Simulation summary

EAM (force field) run on Co₄Ni₃Pt₃Cu₂ (space group I4/mmm) finished: transverse acoustic velocity vT in polycrystalline form = 2.081 km/s, Debye characteristic temperature from elastic data = 306.9 K